{"compound": "WMoO6", "space_group": "R3m", "system": "at 4 GPa", "method": "DFT (r2SCAN)", "remark": "without LO-TO splitting", "maximum zone-center phonon frequency (no LO-TO splitting) [1/cm]": 1087}
{"compound": "Bi2ZrO5", "space_group": "Cmc21", "method": "PET-OMat-S (machine-learned potential)", "atomic volume [A^3/atom]": 17.3}
{"compound": "Ta2Ti2Ir3Rh", "space_group": "Fmmm", "system": "using the Ta2Mn2Ir3Rh cell parameters", "method": "DFT-PBEsol", "remark": "doubtful: it relaxed to a cell whose proportions differ from the given one's by over 8%", "D(E) averaged from about 0.2 eV below to about 0.2 eV above E_F [states/eV per atom]": 0.877}
{"compound": "CsRbAu2Te2Se4", "space_group": "C2", "system": "uniaxially strained by -0.5% along [100]", "method": "TASK", "calculated E_gap [eV]": 1.87}
{"compound": "Sr2TiAlO6", "space_group": "Fm-3m", "method": "HISS", "calculated E_gap [eV]": 0.00}
{"compound": "HfPb2GeO8", "space_group": "Cmm2", "method": "TPSSh", "calculated E_gap [eV]": 1.25}
{"compound": "HfThF8", "space_group": "I-4m2", "method": "hybrid DFT (HSE06)", "calculated E_gap [eV]": 9.24}
{"compound": "MgYNi2Ga2", "space_group": "C2/m", "method": "DFT (r2SCAN)", "D(E) averaged from about 0.4 eV below to about 0.4 eV above E_F [states/eV per atom]": 0.585, "ω_max(Γ) of the simulation cell [1/cm]": 308.8}